Computed values

beta-trisilicon tetranitride, defect pair of Si on the N site and Mg at the Si position, charge +3, on the N site with 3 Si at 1.73 to 1.74 Å, atom: N with 4 Si at 1.84 to 1.90 Å, 4.5 Å from the defect
functional: r2SCAN ΔSCF
remark: such values missed their lab check
nitrogen 1s core-electron binding energy minus its value at the same site in the defect-free lattice: 2.78 eV
ΔEB(N 1s) relative to the perfect-crystal N site average: 2.88 eV
initial-state component of the nitrogen 1s XPS chemical shift, referenced to the same crystallographic site in the defect-free host: 3.01 eV
core-hole screening component of the nitrogen 1s XPS chemical shift vs. the same crystallographic site in the defect-free crystal: -0.23 eV

vacancy-compensated Al-doped Pca2₁ Hf0.25Zr0.75O2, Al on 6.25% of cation sites and vacancies on 1.56% of O sites, stress-free, one quasi-random Zr23Hf7Al2O63 cell, uniform polarization reversal with the polar and spacer layers swapping roles
functional: r2SCAN+rVV10
volume per cation at the transition state: 33.50 Å3
calculated energy band gap (at the transition state): 4.11 eV

rutile titanium(IV) oxide, defect pair of Mg at the Ti position and F at the O position, charge 0, spin 1/2, about C1 symmetry, nucleus: F with 1 Mg at 2.01 Å and 2 Ti at 2.09 to 2.11 Å, part of the defect, 2.6 Å from the atom with the most spin
functional: HSE06 hybrid DFT
remark: this charge is never the stable one
N↑ − N↓ in the atom's Voronoi cell: -0.001 electrons

reaction MoCp2Cl2(g) + 5/4 HCOOH(g) → Mo(s) + 7/4 CpH(g) + 5/2 CO(g) + 2 HCl(g)
functional: RPBE//rev-vdW-DF2
remark: this method missed its lab check, putting depositions too far uphill
reaction energy without zero-point or thermal corrections: 2.94 eV
reaction free energy ΔG(T = 200 °C, pi = 1 bar for each gas): -0.52 eV
reaction free energy ΔG(T = 300 °C, pi = 1 bar for each gas): -1.15 eV
reaction free energy ΔG(T = 400 °C, pi = 1 bar for each gas): -1.77 eV

three-step thermal ALD cycle (Ni(CH2CHCH2)Cp / AlCl3 / H2) depositing NiAl on Al-terminated NiAl(100), doses: 10 Pa for 2 s then 100 Pa for 10 s then 100 Pa for 10 s, with 5 s purges
functional: a mean-field microkinetic model on RPBE//rev-vdW-DF2 (worse than guessing on published processes)
remark: this model missed its lab check; growth from the precursor alone may be false; the precursor already loosens a ligand as it lands; the model has no sink for the precursor's carbon, so any that stays limits growth; no growth of NiAl; that may be false, as this functional puts deposition too far uphill
net Al GPC at 100 °C: 0.00 atoms/nm²
net Ni GPC at 100 °C: 0.00 atoms/nm²

oxalic acid cleavage of the Hf-O bond in Hf(OH)3-OHf(OH)3, a cluster model of HfO2, in aqueous solution, 3 further explicit waters, etchant at 1 mol/L, a path on which the metal first binds the new group
functional: ωB97M-V/C-PCM//B3LYP-D4
remark: this method missed its lab check; the change with temperature is unreliable; the metal has fewer neighbors than in many solids, so may react far more easily than its film; the metal may hold too few waters; ωB97M-V's barriers on metals are below measured ones; forms with a further bridge, which can be much lower, were left out
log10 of the reaction rate per bond in 1/s from the Eyring equation at 80 °C with 1 M etchant: 4.7

A-lanthanum(III) oxide, defect pair of an interstitial H atom and Hf at the La position, charge -1, spin 1/2, about Cs symmetry, nucleus: Hf with 5 O at 2.05 to 2.12 Å and 1 H at 2.10 Å, part of the defect, 4.13 Å from the atom with the most spin
functional: HSE06 hybrid DFT
remark: hardly checked against measurements for such a metal; a lower, rearranged state exists; the cell is far too small for this state; the isotropic part lacks core polarization
smallest-magnitude principal value of the ¹⁷⁷Hf hyperfine tensor: 11.3 MHz
¹⁷⁷Hf A-tensor eigenvalue of intermediate magnitude: 11.5 MHz
¹⁷⁷Hf A-tensor eigenvalue of largest magnitude: 12.4 MHz

rhombohedral lanthanum aluminum oxide [R-3c], defect pair of Sr at the La position and Mg at the Al position, in its lowest form at each charge
functional: HSE06 hybrid DFT
remark: rough, as the host's stress is far from linear; the pair may not be bound; not checked against measurements
defect level E(0/-2) − Ev, hydrostatic strain with ΔV/V₀ = -1.5%: 0.498 eV
defect level E(0/-2) − Ev, hydrostatic strain with ΔV/V₀ = +1.5%: 0.576 eV
(0/-2) charge transition level above the VBM at +2% biaxial strain in the (001) plane: 0.605 eV
thermodynamic transition level (0/-2) relative to the valence band maximum, uniaxial stress along [100] giving -1% strain, energetically preferred orientation: 0.443 eV
thermodynamic transition level (0/-2) relative to the valence band maximum, uniaxial stress along [100] giving +1% strain, energetically preferred orientation: 0.510 eV